According to HSE06 on r2SCAN geometries, an O atom (bonded to 2 In, 1 Ga and 1 Zn at 1.84 to 2.30 Å) in low-density amorphous InGaZnO4 (5.24 g/cm³) (non-defective cell, melt-quench realization 6) (remark: such values missed their lab check; a learned potential made the glass) has a NQCC C_Q for ¹⁷O of -3.06 MHz.